| formula | symmetry | functional | formation energy [eV/atom] |
|---|---|---|---|
| In2WO3 | P-1 | DFT (r2SCAN) | -1.53 |
| Nb6WBi | I4/mmm | DFT (r2SCAN) | 0.07 |
| La2ZnRhSe6 | #1 | r²SCAN+rVV10 | -1.45 |
| Sn2Ge | Cmcm | DFT (r2SCAN) | 0.03 |